orthorhombic Mg$_2$CdHg$_2$Te$_5$ (space group F222, No. 22) was studied in HSE06, where its total-energy difference E − E(ordered C222) equals -2.268 meV/atom.